Computed values

Within HSE06 hybrid DFT, Ti on In's site next to interstitial O in bixbyite In2O3 (Ia-3) (charge +2, spin 1/2, on the In site with 6 O at a mean 2.19 Å, about C1 symmetry, nucleus: O with 1 Ti at 1.92 Å and 3 In at 2.23 to 2.36 Å, 2.46 Å from the atom with the most spin) is found to have a ¹⁷O isotropic hyperfine coupling constant of -0.06 MHz, an anisotropic ¹⁷O hyperfine coupling constant b (A∥ = a + 2b) of -5.45 MHz, a nuclear quadrupole coupling constant of ¹⁷O of 1.99 MHz, a η of 0.10, a Voronoi atomic spin population ρ of 0.030 electrons and a p contribution to the site's PAW-sphere spin magnetisation of 0.028 electrons.
Within LC-ωPBE-D3(BJ)/SMD//B3LYP-D4, the wet-etch step in which H<sub>3</sub>PO<sub>4</sub> in water breaks the Si-O bond of the SiO<sub>2</sub> cluster model Si(OH)<sub>2</sub>F-OSi(OH)<sub>3</sub> (3 additional explicit water molecules, 1 M etchant, associative mechanism) (remark: this method missed its lab check) is found to have a G<sub>rel</sub> of the product complex (25 °C, reference: infinitely separated reactants) of 33.0 kJ mol⁻¹.